First-principles data

When the Sc_Ga-Ca_Ga associate in wurtzite GaN (charge +1, spin 1, about Cs symmetry, nucleus: Ca with 5 N at 2.20 to 2.92 Å, part of the defect, 2.25 Å from the atom with the most spin) is calculated with PBEsol on HSE06 geometries, the quadrupole coupling eQVzz/h of ⁴³Ca is -1.93 MHz and the net spin on the atom (in its Voronoi cell) is 0.057 electrons.

We ran PBEsol on HSE06 geometries on Ca_Sn in rutile SnO2 (charge -1, spin 1/2, about Cs symmetry, nucleus: Ca with 6 O at 2.19 to 2.37 Å, part of the defect, 2.37 Å from the atom with the most spin) and found that its quadrupole coupling eQVzz/h of ⁴³Ca is -3.09 MHz and its net spin on the atom (in its Voronoi cell) is -0.004 electrons.

We ran DD-PBE0 on HSE06 geometries on the Ta_Hf-Ca_Hf associate in baddeleyite-type HfO2 (charge 0, spin 1/2, about C1 symmetry, nucleus: Ca with 7 O at 2.25 to 2.37 Å, part of the defect, 2.35 Å from the atom with the most spin) (remark: this charge is never the stable one) and found that its quadrupole coupling eQVzz/h of ⁴³Ca is -3.39 MHz and its net spin on the atom (in its Voronoi cell) is 0.015 electrons.

When the Ca_Al-B_Al associate in 2H-AlN (charge 0, spin 1/2, about Cs symmetry, nucleus: Ca with 4 N at 2.19 to 2.26 Å, part of the defect, 3.0 Å from the atom with the most spin) is calculated with r2SCAN on HSE06 geometries, the quadrupole coupling eQVzz/h of ⁴³Ca is -1.81 MHz and the net spin on the atom (in its Voronoi cell) is 0.000 electrons.